Simulation summary

[DFT-r2SCAN] tetragonal Ga2STe (P4/mmm), under 3 GPa pressure: cell volume per atom = 20.8 Å³/atom
[r2SCAN+D3(BJ)] ZnSeO4 (I41/a), -0.75% uniaxial strain along [100]: cell volume per atom = 11.5 Å³/atom
[DFT-PBEsol] LaLuP2 (P4/mmm), P2/m order with 67% unlike pairs: cell volume per atom = 23.7 Å³/atom
[DFT-PBEsol] ScAgHfS4 (Imma), -2% uniaxial strain along [010]: cell volume per atom = 21.0 Å³/atom